Simulation summary

Within r2SCAN+rVV10, monoclinic (P21/c) HfO2 with In on 3.12% of the cation sites and Nb on 3.12% of the cation sites (stress-free, one quasi-random Hf30InNbO64 cell) (remark: not checked against measurements) is found to have a calculated band-gap energy (counting any defect levels) of 3.44 eV. wurtzite-type ZnO containing Ti at 2.08% of cation sites and charge-balancing cation vacancies at 2.08% of cation sites (stress-free, one quasi-random Zn46TiO48 cell) was studied in GGA-PBEsol (remark: the same calculation in HSE06 missed its lab check), where its calculated band-gap energy (counting any defect levels) equals 0.71 eV. TiO$_2$ (rutile) ((111) film at +2% biaxial strain, space group C2) was studied in DD-PBE0 on r2SCAN+rVV10 geometries (remark: not checked against measurements; functionals give different space groups), where its calculated band-gap energy equals 3.09 eV. Within HSE06 on r2SCAN+rVV10 geometries, an anatase-phase TiO$_2$/GeO$_2$ superlattice with (001) interfaces (3 and 1 cation planes in turn, stress-free, space group P-4m2) (remark: not checked against measurements) is found to have a calculated band-gap energy of 3.61 eV.